According to RPBE//r2SCAN+rVV10, the etch step H2O2(g) → H2O (near the surface, with no covalent bond to it) + O (on the site's neighbour Si and a further Si), with the surface's Si-Si and As-Si parted (the first reaction of H2O2 near the Si-Si back bond of (*Si)2(*SiH)SiH; doped with As; As in place of a subsurface Si, two bonds from the site) on hydrogen-passivated Si(100)-2×1 surface with one hydrogen atom on each dimer atom (lateral cell size: 1.18 nm²) (remark: not checked against measurements; a state is metallic, and so sensitive to the k-mesh; for very heavy doping, and the dopant's effect is uncertain by about 0.1 eV) has a ΔE (separated reactants → product) of -3.56 eV. According to r2SCAN+rVV10, a Bi-for-Mo substitution in rhombohedral MoS₂ has a Q_Bader(Bi), q = 0 of 1.31 e, a Q_Bader(Bi), q = -1 of 1.31 e and a Q_Bader(Bi), q = -2 of 1.27 e. According to harmonic transition-state theory on r2SCAN+rVV10//rev-vdW-DF2, the surface reaction SiH₂I₂_ad → SiHI₂_ad + H_ad on Si-terminated WSi₂(112) (tetragonal phase) in the presence of 8.0 coadsorbed Cl per nm² (periodic surface cell of 1.24 square nanometres) (remark: the same calculation in rev-vdW-DF2 missed its lab check on clean surfaces' barriers; the surface itself rearranges; the layer rearranges into a lower form than its reference; the layer has a lower arrangement that the search missed; counts from the reactant's rearranged layer; the top may be too high, as its layer is in a higher form than the reactant's; may include a further rebuilding of the surface; no saddle was found on the path) has a log10 of the forward rate constant in s⁻¹ at 200 °C of -2.0, a log10 of the forward rate constant in s⁻¹ at 300 °C of 0.8 and a log10 of the forward rate constant in s⁻¹ at 400 °C of 2.8. At the DFT (r2SCAN) level, vacancy-mediated Na diffusion in tetragonal Al₃Ru₂ (space group I4/mmm) (occupying the Al lattice site, associated with a missing Al atom) shows a Bader charge of Na in the lowest-energy configuration of 0.74 e, a Na magnetic moment in the lowest-energy configuration of 0 μB, a defect relaxation volume in the ground state of -1.4 Å3, a shortest Na-Al distance in the lowest-energy state of 2.64 Å and a shortest Na-Ru distance in the lowest-energy state of 2.65 Å.